Calculated properties

layered hexagonal (held flat) Al0.67Sc0.33N with Ga on 16.7% of the cation sites, clamped to the wurtzite phase's (0001) plane at +1% biaxial strain, one quasi-random Al24Sc16Ga8N48 cell by r2SCAN+rVV10 → effective coordination number around Al 3.6, d_mean(Al), bond length 1.879 Å, effective coordination number around Sc 4.5, d_mean(Sc), bond length 2.064 Å, effective coordination number around Ga 3.5, d_mean(Ga), bond length 1.912 Å
Mg-Ti co-doped wurtzite AlN with 8.33% Mg and 8.33% Ti on the cation sites, (0001) film at +1% biaxial strain, one quasi-random Al40Mg4Ti4N48 cell by r2SCAN+rVV10 → effective coordination number around Al 4.0, d_mean(Al), bond length 1.899 Å, effective coordination number around Mg 4.0, d_mean(Mg), bond length 2.055 Å, effective coordination number around Ti 3.9, d_mean(Ti), bond length 1.931 Å
rs-Al0.67Sc0.33N doped with 4.17 cation% Be and 4.17 anion% O, stress-free, one quasi-random Al30Sc16Be2N46O2 cell by r2SCAN+rVV10 → effective coordination number around Al 5.8, d_mean(Al), bond length 2.060 Å, effective coordination number around Sc 5.9, d_mean(Sc), bond length 2.159 Å, effective coordination number around Be 3.0, d_mean(Be), bond length 1.746 Å
Mg-Hf co-doped wurtzite AlN with 8.33% Mg and 8.33% Hf on the cation sites, stress-free, one quasi-random Al40Mg4Hf4N48 cell by r2SCAN+rVV10 → effective coordination number around Al 4.0, d_mean(Al), bond length 1.896 Å, effective coordination number around Mg 4.0, d_mean(Mg), bond length 2.053 Å, effective coordination number around Hf 4.0, d_mean(Hf), bond length 2.038 Å